Simulation summary

Cl/α-cristobalite SiO2(101) at a coverage of 4.9 nm⁻², etch step (*O)2SiCl2 + Cl2(g) → (*O)SiCl3 + *OCl (Cl2 breaking the Si-O back bond; once the site has reacted with 1 HCl), 1.63 nm² cell by rev-vdW-DF2//r²SCAN+rVV10 (remark: r2SCAN+rVV10 missed its lab check on barriers; a lower path may exist) → intrinsic activation barrier (referenced to the adsorbed reactants) 2.42 eV, transition state energy ETS referenced to the free reactants 2.15 eV, energy barrier for the reverse reaction 0.96 eV, overall energy barrier (largest rise from any state to a later one) 2.42 eV
Ge(110) surface with each topmost Ge atom bonded to one F atom, etch step (*Ge)(*GeF)GeF2 + HCl(g) → (*Ge)GeClF2 + *GeHF (HCl breaking the Ge-Ge chain bond; once the site has reacted with 1 F2), 1.36 nm² cell by rev-vdW-DF2//r²SCAN+rVV10 (remark: r2SCAN+rVV10 missed its lab check on barriers) → intrinsic activation barrier (referenced to the adsorbed reactants) 0.94 eV, transition state energy ETS referenced to the free reactants 0.59 eV, energy barrier for the reverse reaction 0.82 eV